Formula & Space group & System & Theory & Remark & VBM depth below vacuum [eV] \\
\hline
scheelite-type potassium pertechnetate & - & (001) surface, 12.6 Å film & LDA & - & 7.69 \\
delafossite ScAgO2 & - & (11-20) surface, 8.0 Å film & r²SCAN+D3(BJ) & - & 4.84 \\
AgZn2GaS4 & I-42m & (100) surface, 8.2 Å film & PBEsol & - & 6.11 \\
MgHgZnTe3 & Cm & (010) surface, 4.5 Å film & r²SCAN+D4 & - & 5.64 \\
RaSnF6 & R-3 & (11-20) surface, 11.3 Å film & HISS+SOC & - & 11.65 \\
MgZn2O3 & C2221 & (110) surface, 8.6 Å film & HISS & - & 7.62 \\
MgAu2F8 & C2/m & 2D form, 1 layer & LDA & - & 8.14 \\
CoB & Pnma & (110) surface, 6.5 Å film & PBEsol & - & 5.24 \\
Cs2PbCl2At2 & I4/mmm & (100) surface, 14.1 Å film & HSE06 & - & 5.53 \\
Zn2OS & I-42d & (110) surface, 7.0 Å film & rMS-RPBEl & - & 5.79 \\
Ag2TeS3 & Cc & (010) surface, 11.4 Å film & PBEsol+D3 & - & 5.11 \\
Zn3S2Se & Cmc21 & (110) surface, 11.3 Å film & r²SCAN+SOC & - & 6.22 \\
Ga5N2As2Sb & R3m & (11-20) surface, 5.6 Å film & r²SCAN+D3(BJ) & - & 5.11 \\
NaAsS2 & C2/c & (001) surface, 11.0 Å film & HSE12 & - & 5.76 \\
Ta2VO6 & P-31m & (11-20) surface, 10.3 Å film & HSE06 & - & 5.32 \\
HfZrTiS6 & - & Cl substituting for S (next to 2 Hf and 1 Zr) in a sheet, 3.33% Cl & r²SCAN+rVV10 & - & 5.63 \\
Y2CI2 & P-3m1 & 2D form, 1 layer & HSE12s+SOC & - & 5.39 \\
CdZn4SeTe4 & Imm2 & (100) surface, 6.4 Å film & r²SCAN+D3(BJ) & - & 5.53 \\
Ca2SiO4 & C2/c & (001) surface, 14.9 Å film & MVS & - & 6.86 \\
barite-type TlO4Cl & - & (100) surface, 9.3 Å film & HISS & - & 8.92 \\
CdPSe2S & - & sheet & HSE06 & - & 6.40 \\
HfZr3S8 & - & 2D form & PBEsol & - & 6.35 \\
InSbGeTe4 & R3m & 2D form, 1 layer & HSEsol & doubtful & 5.63 \\
CsReCl6 & - & film, in (11-20) orientation,, about 14 Å thick (on the ordered crystal's own axes), with F for the outermost Cl & HSE06 & - & 7.23 \\
Mg2Pb3S3Se2 & R-3m & (11-20) surface, 4.0 Å film & EV93 & - & 4.92 \\
La2SeF2Cl2 & R-3m & 2D form, 2 layers & vdW-DF2 & - & 6.84 \\
ZrGe2O6 & P-31m & (10-11) surface, 12.4 Å film & r2SCAN & - & 7.38 \\
KAs2 & C2/m & (110) surface, 13.7 Å film & TM & - & 3.81 \\
LiCrBr4 & - & 2D form & optPBE-vdW & - & 6.39 \\
Mo2Se3Te & C2/m & sheet, 1 layer & rVV10 & doubtful & 5.52 \\
ZrS2Br2 & - & 2D form & r²SCAN+rVV10 & - & 6.44 \\
SrCa2Te3 & Immm & (010) surface, 9.6 Å film & optB88-vdW & - & 4.75 \\